DFT results

GaIn$_{5}$S$_{6}$, Zn replacing In (site 2 of 3) in a sheet, 1 in 15 by MACE-MPA-0+D3(BJ) (machine-learned potential) -> substitution energy 0.36 eV
GaBP$_{2}$ in R3m, Si replacing P (next to 3 B and 1 Ga), under +1.6% of biaxial strain in the (0001) plane ({111} on the underlying cubic axes), 1 in 14 by DFT-PBE -> lattice constant a 3.602 Å, lattice constant c 17.77 Å, mean distance from the doped site to its 4 nearest neighbours 2.233 Å, change in volume per atom 0.719 %